Computed values

formula; symmetry; case; functional; volume [Å³ per atom]
Ge3Si; P3m1, #156; -1% uniaxial strain along [0001]; Tersoff (force field); 21.8
Zn2SeTe; P-4m2; -; PET-OMat-S (machine-learned potential); 26.6
Pb3C2Ge; P3m1, #156; -; DFT (PBE); 23.2
Nb2CSi; R-3m, #166; -; r2SCAN meta-GGA; 14.2